Crystal, Symmetry, Case, Functional, Remark, Result
W3Pt, Pm-3n, on the lattice of V3Pt, HSE06 hybrid DFT, doubtful, DOS near EF (about ±0.2 eV) 0.543 states/eV per atom
cubic PbNi3, #221, -, DFT (PBEsol), -, atomic volume 13.2 Å³/atom
tetragonal AuNi2Pd9, #123, -, DFT (PBEsol), -, atomic volume 14.1 Å³/atom
trigonal InHgCsCl6, #149, -, AM05, -, theoretical VBM–CBM gap 2.83 eV
TiMn4Al, F-43m, -4.5% biaxial strain in the (111) plane, r2SCAN meta-GGA, -, unit-cell edge length a 6.530 Å; ρ_calc 7.070 g/cm3; mean nearest-neighbor separation 2.386 Å; shortest Mn–neighbor distance in the first coordination shell 2.230 Å; distance from Mn to its farthest first-shell neighbor 2.395 Å; strain component in the direction normal to (111) 4.781 %
tetragonal AgPt4Sr2As3, #115, using the Sr2Pt4AgSb3 cell parameters, r2SCAN meta-GGA, doubtful, DOS near EF (about ±0.2 eV) 0.533 states/eV per atom
hexagonal MnSiN2, #194, -, MS2, not the ground state, DOS near EF (about ±0.2 eV) 0.093 states/eV per atom; spin polarization P close to the Fermi level 81.08 %; highest spin moment of any atom 2.693 μ_B
rhombohedral Al2Bi2BaO7, #155, -, PBEsol+D3, doubtful, hole conductivity effective mass (directional harmonic mean) 1.709 m0
orthorhombic GeSi6C, #38, +1.5% [001] uniaxial strain, DFT (PBEsol), -, theoretical VBM–CBM gap 0.00 eV
tetragonal Ni2MnMo, #139, -, DFT (PBEsol), -, atomic volume 11.7 Å³/atom
orthorhombic La2BaO4, #63, "+1.5% uniaxial deformation along [100], cell otherwise fixed", r2SCAN meta-GGA, -, "strain energy per atom 2.130 meV per atom; uniaxial stress (+ tensile, − compressive) 2.752 GPa"
Li3NpO4, Fmmm, -, DFT (PBEsol), -, unit-cell edge length a 6.277 Å; b 8.236 Å; c 12.76 Å; ρ_calc 6.480 g/cm3; mean nearest-neighbor separation 2.040 Å